DFT results

With LAK with a full core hole on r2SCAN geometries, we obtain for an O atom (neighbours Zn at 1.86 Å (which has 4 O), Ga at 2.03 Å (6 O), Zn at 2.11 Å (5 O), In at 2.24 Å (6 O)) in non-crystalline InGaZnO₄ (sample 7, generated by quenching, no defect introduced, smeared by 1 eV, energy axis anchored to the peak position measured for ZnO) (remark: not checked against measurements; a learned potential made the glass) an O K-edge XAS peak cross-section (1st of 2 peaks) of 1.07 Mb and a σ_abs at O K-edge peak 2 of 2 of 0.80 Mb.